Computed values

VWO4 in I4_1md, no. 109 by r²SCAN+U => m(V) 1.56 μB, m(W) 0.50 μB
VZnGa2 in I-4m2, no. 119 by r²SCAN => m(V) 1.05 μB
CuMnGeS4 in Imma, no. 74 by r²SCAN => m(Cu) -0.08 μB, m(Mn) 3.54 μB
Fe3Si in Fm-3m by r²SCAN => m(Si) -0.09 μB
K2InMoF6 in Pmmn, no. 59 by r²SCAN+U+rVV10 => m(Mo) 1.68 μB
U20Si16C3 in P6/mmm by r²SCAN => m(C) -0.13 μB
ScTiCoNi in F-43m, no. 216 by r²SCAN => m(Sc) -0.11 μB, m(Ti) -0.07 μB, m(Co) 1.45 μB, m(Ni) 0.59 μB
Ti6Al2C in Fm-3m, no. 225 by r²SCAN => m(Ti) 0.21 μB
MnFe7 in I4/mmm, no. 139 by r²SCAN => m(Mn) 3.46 μB
YNiO3 in Pnma by r²SCAN+U => m(Ni) 1.15 μB [experiment: YNiO3 (monoclinic perovskite, P21/c): ordered moment = 0.7 μB (for Ni, Ni4+ site of charge-disproportionated structure)]
C15 TaCo2 in Fd-3m, no. 227 by r²SCAN => m(Ta) 0.23 μB, m(Co) 1.52 μB
Cs2Cu3IrF12 in R-3m, no. 166 by r²SCAN => m(Ir) 0.50 μB
Ba2VF6 in P2_1/c, no. 14 by r²SCAN+U => m(V) 2.22 μB
Sr4IrO6 in R-3c by r²SCAN => m(Ir) 0.47 μB
C4H14MnN8O6 in P-1, no. 2 by r²SCAN+rVV10 => m(Mn) 4.17 μB
Sr2ZrIrO6 in I4/m, no. 87 by r²SCAN => m(Ir) 0.46 μB
K3GdV2O8 in P2_1/m, no. 11 by r²SCAN => m(Gd) 6.86 μB
Bi2NiMnO6 in C2/c, no. 15 by r²SCAN+U => m(Ni) 1.67 μB, m(Mn) 2.73 μB
MnFe4SiB2 in I4/mcm, no. 140 by r²SCAN => m(Mn) 2.59 μB, m(Fe) 2.22 μB, m(Si) -0.12 μB, m(B) -0.13 μB
paramontroseite VO2 by r²SCAN+U => m(V) 0.88 μB